K2NiF4-type Sr₂RuO₄, neutral vacant oxygen site; r²SCAN; total magnetic moment change ΔM upon vacancy formation 0.85 μB